{"compound": "F-43m NiMnSb(111) on Pm-3n Nb3Ge(111)", "method": "r2SCAN+rVV10", "work of separation [J/m²]": 3.23, "shortest distance across [Å]": 2.61, "contact potential [eV]": -0.27}
{"compound": "I4/mmm Sr3Ti2O7(001) on Pnma InSbS3(001)", "method": "r2SCAN+rVV10", "work of separation [J/m²]": 0.31, "shortest distance across [Å]": 2.99, "interface dipole [eV]": -0.79}
{"compound": "bismuth scandate/CaTi₀.₅Zr₀.₅O₃ interface, pseudomorphic on BiScO₃(001)", "method": "a dielectric-dependent hybrid+SOC", "hole barrier from the first layer into the second [eV]": 0.984, "calculated first layer's gap [eV]": 3.488, "calculated second layer's gap [eV]": 4.654}
{"compound": "gallium antimonide/Al₀.₃₇₅Ga₀.₆₂₅As₀.₀₆₂₅Sb₀.₉₃₇₅ interface, pseudomorphic on GaSb(001)", "method": "HSE06+SOC", "electron barrier from the first layer into the second [eV]": 0.223, "hole barrier from the first layer into the second [eV]": 0.198, "calculated first layer's gap [eV]": 0.589, "calculated second layer's gap [eV]": 1.010}